Compound  Space group  Case  Method  Remark  Result
monoclinic S1 Se1 Sn4 Te2  Pm  -  PBEsol  -  mean electron mass 0.16 m_e
rhombohedral Sb$_{2}$Se$_{2}$Te  R3m, #160  S$_\text{Te}$, 1 in 7  DSH  -  calculated widest gap near the Fermi level 0.480 eV; calculated gap between filled and empty levels 0.480 eV
tetragonal ordered Zr$_{0.5}$Ti$_{0.5}$N  P4mm, #99  P$_\text{N}$ (site 3 of 6), 1 in 24  PET-OMat-S (machine-learned potential)  -  substitution energy 3.98 eV
cubic Ra$_{2}$CuPoO$_{6}$  Fm$\bar{3}$m, #225  Se$_\text{Po}$, 1 in 4  r2SCAN+SOC  doubtful: it includes the strain energy of another functional's geometry  substitution energy 0.07 eV